Calculated properties

Within rev-vdW-DF2, the reaction NH* + O* → OH* + N* on Ru(0001) is found to have a length of the breaking N-H bond in the transition state of 1.30 Å, a d_TS(H-O), forming bond of 1.30 Å, an absolute value of the transition-state imaginary frequency, frozen slab of 1657 1/cm, a Q_ads^TS (Bader, net) of -1.40 e and a ZPE correction to the forward barrier of -0.15 eV. CH3NH2(a) → CH3NH(a) + H(a) on the Ni(111) facet was studied in rev-vdW-DF2, where its length of the breaking N-H bond in the transition state equals 1.47 Å, its absolute value of the transition-state imaginary frequency, frozen slab equals 1175 1/cm, its Q_ads^TS (Bader, net) equals -0.13 e and its ZPE correction to the forward barrier equals -0.21 eV. the reaction NHNH* → NHN* + H* on N-terminated ε-TaN(10-11) was studied in rev-vdW-DF2, where its length of the breaking N-H bond in the transition state equals 1.41 Å, its absolute value of the transition-state imaginary frequency, frozen slab equals 1563 1/cm, its Q_ads^TS (Bader, net) equals -1.02 e and its ZPE correction to the forward barrier equals -0.15 eV. Within rev-vdW-DF2, the process Mo(NH2)Cl3(a) → Mo(HCl)(NH)Cl2(a) on a β-Mo2N(001) slab terminated by Mo/N is found to have a length of the breaking N-H bond in the transition state of 1.90 Å, a d_TS(Cl-H), forming bond of 1.34 Å, an absolute value of the transition-state imaginary frequency, frozen slab of 129 1/cm, a Q_ads^TS (Bader, net) of -0.90 e and a ZPE correction to the forward barrier of -0.19 eV. the adsorbed-state conversion of Ti(NH)I2 into Ti(HI)NI on (100)-oriented TiN with nitrogen/titanium surface termination was studied in rev-vdW-DF2, where its length of the breaking N-H bond in the transition state equals 2.53 Å, its d_TS(I-H), forming bond equals 1.68 Å, its absolute value of the transition-state imaginary frequency, frozen slab equals 487 1/cm, its Q_ads^TS (Bader, net) equals -0.33 e and its ZPE correction to the forward barrier equals -0.15 eV. Within rev-vdW-DF2, (CH3)3CNH2(a) → (CH3)3CNH(a) + H(a) on the Mo(111) facet is found to have a length of the breaking N-H bond in the transition state of 1.38 Å, an absolute value of the transition-state imaginary frequency, frozen slab of 1247 1/cm, a Q_ads^TS (Bader, net) of -0.41 e and a ZPE correction to the forward barrier of -0.21 eV. Within rev-vdW-DF2, the reaction NH3* + O* → NH2* + OH* on Cu(111) is found to have a length of the breaking N-H bond in the transition state of 2.49 Å, a d_TS(H-O), forming bond of 0.98 Å, an absolute value of the transition-state imaginary frequency, frozen slab of 133 1/cm, a Q_ads^TS (Bader, net) of -0.96 e and a ZPE correction to the forward barrier of -0.10 eV.